Computed values

[BEEF-vdW] AsGa7P2Sb4 (R3m, rhombohedral), neutral P self-interstitial, 42-atom supercell, referenced to the pure elements (remark: doubtful: it includes the strain energy of another functional's geometry): defect formation enthalpy ΔH_f = 2.16 eV
[HSE06] ordered Ta0.5Nb0.5FeB (Amm2, orthorhombic), neutral B vacancy (site 1 of 2), 30-atom supercell, referenced to the pure elements (remark: doubtful: it includes the strain energy of another functional's geometry): defect formation enthalpy ΔH_f = 3.15 eV
[r2SCAN] nickel germanide Ni5Ge3 (P63/mcm, hexagonal), neutral Ni vacancy (8-fold site), 32-atom supercell, Ni-rich conditions: defect formation enthalpy ΔH_f = 0.34 eV
[SevenNet-0 (machine-learned potential)] magnesium platinum boride Mg2Pt6B (P4/mmm, tetragonal), neutral Pt vacancy (14-fold site), 36-atom supercell, referenced to the pure elements: defect formation enthalpy ΔH_f = 0.57 eV
[OFR2] cadmium zinc telluride Cd3Zn4Te7 (R3m, rhombohedral), neutral Te vacancy (site 6 of 7), 42-atom supercell, referenced to the pure elements (remark: doubtful: it includes the strain energy of another functional's geometry): defect formation enthalpy ΔH_f = 2.74 eV
[r2SCAN] ordered Cs0.5K0.5InI2 (P2/m, monoclinic), neutral Cs-on-K antisite defect, 32-atom supercell, referenced to the pure elements: defect formation enthalpy ΔH_f = -0.18 eV
[MACE-MPA-0+D3(BJ) (machine-learned potential)] ordered Cd0.4Zn0.6Se (R3m, rhombohedral), neutral Se vacancy (site 2 of 5), 40-atom supercell, referenced to the pure elements: defect formation enthalpy ΔH_f = 3.64 eV
[r2SCAN+D3(BJ)] indium gallium aluminum arsenide In2Ga2Al3As7 (Cm, monoclinic), neutral As vacancy (site 2 of 7), 56-atom supercell, referenced to the pure elements (remark: doubtful): defect formation enthalpy ΔH_f = 2.48 eV
[rVV10] H2HgNCl (Pmma), neutral N interstitial, 40-atom cell, from the pure elements: defect formation enthalpy ΔH_f = 2.49 eV
[AM05] Al2As4In5Sb3 (Cm, monoclinic), neutral Sb vacancy (next to 1 Al and 3 In), 28-atom supercell, referenced to the pure elements (remark: doubtful: it includes the strain energy of another functional's geometry): defect formation enthalpy ΔH_f = 2.36 eV
[PET-OMAD-S (machine-learned potential)] Cd3S4Te2Zn3 (P3m1, trigonal), neutral Te-on-S antisite defect (site 2 of 4), 36-atom supercell, referenced to the pure elements: defect formation enthalpy ΔH_f = 0.91 eV
[PBEsol] yttrium gallium aluminum nitride YGaAl6N8 (P-42m, tetragonal), neutral Al vacancy (site 2 of 3), 32-atom supercell, referenced to the pure elements: defect formation enthalpy ΔH_f = 8.53 eV
[PBEsol] Ta-Mo compound TaMo3 (P4/mmm, tetragonal), neutral Mo vacancy (site 1 of 4), 32-atom supercell, Ta-rich conditions: defect formation enthalpy ΔH_f = 3.39 eV
[HSE06] CsScHgF6 (P312), neutral H interstitial, 27-atom cell, from the pure elements: defect formation enthalpy ΔH_f = 0.52 eV
[mBEEF] ordered Na0.5Li0.5SnBr3 (R3, rhombohedral), neutral Br vacancy (site 2 of 2), 30-atom supercell, referenced to the pure elements (remark: doubtful: it includes the strain energy of another functional's geometry): defect formation enthalpy ΔH_f = 2.79 eV
[r2SCAN+D3(BJ)] CoC4N2H8O4 (C2/m, monoclinic), neutral H self-interstitial, 38-atom supercell, referenced to the pure elements: defect formation enthalpy ΔH_f = 1.08 eV
[r2SCAN+rVV10] CCrN4Ti4 (R-3m, rhombohedral), neutral Ti-on-Cr antisite defect, 40-atom supercell, referenced to the pure elements: defect formation enthalpy ΔH_f = -2.13 eV
[LDA] ordered Ga0.6Al0.4P0.6Sb0.4 (Cm, monoclinic), neutral P vacancy (site 1 of 2), 30-atom supercell, referenced to the pure elements (remark: doubtful: it includes the strain energy of another functional's geometry): defect formation enthalpy ΔH_f = 3.57 eV
[PET-OMAD-S (machine-learned potential)] B5N3P2 (R3m, rhombohedral), neutral P-on-N antisite defect (site 1 of 3), 40-atom supercell, referenced to the pure elements: defect formation enthalpy ΔH_f = 1.96 eV
[PBEsol] strontium gold antimonide SrAu4Sb (F-43m, cubic), neutral Sb-on-Au antisite defect, 24-atom supercell, referenced to the pure elements: defect formation enthalpy ΔH_f = 0.39 eV
[MACE-MPA-0 (machine-learned potential)] ordered Hf0.5Ti0.5NiCuGa (P-4m2, tetragonal), neutral Ga-on-Ti antisite defect, 32-atom supercell, referenced to the pure elements: defect formation enthalpy ΔH_f = 1.20 eV
[r2SCAN] Nb7Mo (P4/mmm), neutral Nb vacancy (site 1 of 4), 32-atom cell, Mo-rich: defect formation enthalpy ΔH_f = 2.95 eV
[PBEsol] ordered Ga0.5Al0.5Sb (C222, orthorhombic), neutral Ga self-interstitial, 24-atom supercell, referenced to the pure elements: defect formation enthalpy ΔH_f = 1.46 eV
[r2SCAN] Ba2H2Se (P-3m1, trigonal), neutral H self-interstitial, 30-atom supercell, referenced to the pure elements: defect formation enthalpy ΔH_f = 1.84 eV